Simulation summary

diffusion of the substitutional Zn–V_Ni complex along the [1-10]-axis Σ3 (111) symmetric tilt grain boundary of NiAl (CsCl type)
functional: r²SCAN
remark: not checked against measurements
segregation energy from the same defect in bulk NiAl (negative if bound): -0.71 eV